| Formula | Case | Method | Remark | Fragmentation energy at 0 K [eV] |
|---|---|---|---|---|
| the gas-phase dissociation SrO⁻ → Sr + O⁻ | - | ωB97M-V//ωB97X-D3(BJ) | not checked against measurements | 3.20 |
| the gas-phase dissociation Ti(OiPr)2⁺ → Ti(OiPr)⁺ + OiPr | - | ωB97M-V//ωB97X-D3(BJ) | not checked against measurements | 4.73 |
| gas-phase dissociation TiCl3(SMe)⁻ → TiCl2(SMe)⁻ + Cl | - | ωB97M-V//ωB97X-D3(BJ) | not checked against measurements; unsure, as CCSD(T) disagrees | 4.71 |
| gas-phase unimolecular decomposition of the AsHBr cation to AsBr + H⁺ | - | ωB97M-V//ωB97X-D3(BJ) | not checked against measurements | 7.47 |
| gas-phase dissociation RuMe⁻ → Ru + CH3⁻ | - | ωB97M-V//ωB97X-D3(BJ) | not checked against measurements; spin-contaminated; an atom's spin-orbit lowering may be too small | 2.99 |
| gas-phase dissociation CH3C≡CH⁺ → CH3CC + H⁺ | parent molecule: propyne | ωB97M-V//ωB97X-D3(BJ) | not checked against measurements | 9.23 |
| FCO neutral loss (C2F5COF⁻ → C2F5⁻, gas phase) | parent molecule: pentafluoropropionyl fluoride | ωB97M-V//ωB97X-D3(BJ) | not checked against measurements | 2.46 |
| dissociation of rearranged MoH2Cl⁺ into MoHCl and H⁺ in the gas phase | - | ωB97M-V//ωB97X-D3(BJ) | not checked against measurements | 7.87 |